DFT results

## ordered MgIn0.5Ga1.5O4 in R-3m
DFT-PBEsol results
atomic volume: 11.0 Å³ per atom